Calculated properties

Al3CuCo2(1 1 0) surface (P4/mmm, no. 123), 4.0 Å thick layer
functional: GGA-PBEsol
near-Fermi-level density of states (DOS, window half-width ≈ 0.2 eV): 0.826 states/eV per atom
maximum site-projected spin moment: 0.688 μB

Zr5Mg4(1 0 0) surface (I4/mmm, no. 139), 9.4 Å thick layer
functional: HSE12s
theoretical VBM–CBM gap: 0.00 eV

Ga6PAs5 (P31m), neutral As vacancy (site 1 of 2), 36-atom cell
functional: r²SCAN
remark: doubtful
total spin magnetic moment of the cell: 0.250 μB
maximum site-projected spin moment: 0.033 μB

Zn2AlIn3Si2N8 (C2)
functional: GGA-PBEsol
remark: doubtful: it relaxed to a cell whose proportions differ from the given one's by over 8%
hole effective mass (harmonic mean over directions): 0.584 m0
ΔH_mix relative to ZnAl2SiN4 (I-42m) and ZnIn2SiN4 (I-42m): 12.56 meV per atom

SnZnTi2 (P4/mmm, no. 123)
functional: GGA-PBEsol
near-Fermi-level density of states (DOS, window half-width ≈ 0.4 eV): 0.795 states/eV per atom

TaLuO4 (C2/m, no. 12)
functional: HSE
ΔEf: -3.32 eV atom⁻¹

Mn2ErSi2 (I4/mmm, no. 139)
functional: PET-OMat-S (machine-learned potential)
ΔEf: -0.65 eV atom⁻¹

Pd3Pt4Mn (I4/mmm, no. 139)
functional: HISS
near-Fermi-level density of states (DOS, window half-width ≈ 0.4 eV): 0.441 states/eV per atom
spin polarisation near the Fermi level: -39.25 %
maximum site-projected spin moment: 4.429 μB

CoScBN (P4/nmm, no. 129), In-on-Sc substitution, substitution level 1/8
functional: HISS
near-Fermi-level density of states (DOS, window half-width ≈ 0.4 eV): 0.096 states/eV per atom

PtCaRa2O6 (Fm-3m, no. 225), N-on-O substitution, substitution level 1/24
functional: HSE
remark: doubtful: the cells may differ in a second way, such as a distortion that only some of them made, so their differences needn't come from the stated change
substitution energy: 3.24 eV

TiScO(1 1 0) surface (P4/nmm, no. 129), 6.6 Å thick layer
functional: GGA-PBEsol
surface formation energy: 1.52 J/m^2

Sn7Ni5 (I4mm, no. 107), In-on-Sn substitution (site 3 of 3), substitution level 1/21
functional: GGA-PBEsol
substitution energy: -0.19 eV

Pd4Cu (Fmmm)
functional: GGA-PBEsol
cell length a: 3.841 Å
unit-cell parameter b: 3.842 Å
c: 18.89 Å
density ρ: 11.65 g/cc
nearest-neighbor distance averaged over all atoms: 2.648 Å
average distance from Pd to its 12 nearest neighbors: 2.718 Å

Zr3PdAu2Zn3 (P-62m)
functional: GGA-PBEsol
near-Fermi-level density of states (DOS, window half-width ≈ 0.2 eV): 0.620 states/eV per atom
polycrystalline shear modulus in the Voigt-Reuss-Hill approximation: 43.56 GPa
E_VRH: 117.9 GPa
single-crystal elastic constant C11: 228.8 GPa
single-crystal elastic constant C12: 101.6 GPa
single-crystal elastic constant C13: 126.0 GPa

In2AgNi (Imm2, no. 44)
functional: optB86b-vdW
remark: doubtful: it includes the strain energy of another functional's geometry
ΔEf: -0.04 eV atom⁻¹

CoMn2Ge (F-43m, no. 216), Ga-on-Co substitution, substitution level 1/8
functional: r²SCAN+rVV10
remark: doubtful: it includes the strain energy of another functional's geometry
substitution energy: 2.09 eV

W3V2Ta (P4/mmm, no. 123), Re-on-W substitution (next to 8 V and 6 W), substitution level 1/12
functional: GGA-PBEsol
substitution energy: -0.68 eV

ZrHf3O (P1, no. 1), P-on-O substitution (next to 5 Hf and 1 Zr), substitution level 1/6
functional: GGA-PBEsol
near-Fermi-level density of states (DOS, window half-width ≈ 0.4 eV): 0.692 states/eV per atom

SnHfS4 (C2/c, no. 15)
functional: PET-OMAD-S+D3(BJ) (machine-learned potential)
bulk modulus B: 43 GPa

scheelite-type UGeO4(0 0 1) surface, 8.2 Å thick layer
functional: PBEsol+SOC
maximum site-projected spin moment: 1.744 μB
largest absolute orbital contribution to an atom's magnetic moment: 2.180 μB

lonsdaleite Ge, substitutional H dopant, substitution level 1/48
functional: r²SCAN+rVV10
theoretical energy gap between occupied and unoccupied states: 0.000 eV

In4MnMgSe7S (Cm, no. 8)
functional: PET-OMat-S (machine-learned potential)
volume per atom: 26.1 Å³/atom

Al5P4As (Cm), (010) surface, 7.8 Å film
functional: DFT-LDA
valence band maximum below the vacuum level: 5.84 eV

AlHg2CuTe4 (Pmn21, no. 31), As-on-Te substitution (site 1 of 3), 6.25% As doping
functional: HSE
remark: doubtful: the run may have ended in a false, metastable or unconverged electronic or spin state
theoretical energy gap between occupied and unoccupied states: 0.000 eV

AuPd2Si4 (R-3m, no. 166)
functional: vdW-DF3-opt2
near-Fermi-level density of states (DOS, window half-width ≈ 0.4 eV): 0.310 states/eV per atom

Pd2PtRu3Si3 (Pm, no. 6)
functional: r²SCAN
cell length a: 6.095 Å
unit-cell parameter b: 3.772 Å
c: 6.174 Å

Ag2PO4(0 0 1) surface (Fddd, no. 70), 8.9 Å thick layer
functional: HSE
near-Fermi-level density of states (DOS, window half-width ≈ 0.2 eV): 0.243 states/eV per atom

ordered In0.5Al0.5Sb (R3m, no. 160), Zn-on-Al substitution (site 2 of 2), substitution level 1/8
functional: r²SCAN+rVV10
theoretical largest eigenvalue gap in the neighborhood of the Fermi level: 0.848 eV
theoretical energy gap between occupied and unoccupied states: 0.000 eV

SnPbTe2, (11-20) surface slab, t_film ≈ 9 Å, surface ∥ parent {110}_cubic, outermost Te → S
functional: GGA-PBEsol
electron affinity χ: 3.71 eV

Zn3NbZr4 (P4/mmm, no. 123), Na-on-Zr substitution (next to 4 Nb, 4 Zn and 6 Zr), 6.25% Na doping
functional: HSE
remark: doubtful: it relaxed to a cell whose proportions differ from the given one's by over 8%
near-Fermi-level density of states (DOS, window half-width ≈ 0.4 eV): 0.581 states/eV per atom

Al4Pt2Ir (C2/m, no. 12)
functional: r²SCAN
theoretical VBM–CBM gap: 0.00 eV

Cu5Sc5O13 (P1, no. 1), Y-on-Sc substitution (site 3 of 5), 10% Y doping
functional: r²SCAN
cell length a: 5.775 Å
unit-cell parameter b: 5.960 Å
c: 8.776 Å
mean dopant–neighbour distance over the 7 closest atoms: 2.291 Å
relative change in mean atomic volume: 1.589 %